First-principles data

[DFT-r2SCAN] Hf-doped Ti: d(SFE)/dc = -0.827 mJ/m² per at.%, γ_SFE (pure host metal) = 349.498 mJ/m², volume change per dissolved impurity atom = 5.187 Å^3